DFT results

| formula | space group | system | method | ΔE_f [eV/atom] |
|---|---|---|---|---|
| Cr1 Fe1 Ge2 Hf1 | No. 57 | - | GGA-PBE | -0.32 |
| Pt2 Se6 Sn1 | - | 2D sheet | SevenNet-0 (machine-learned potential) | -0.37 |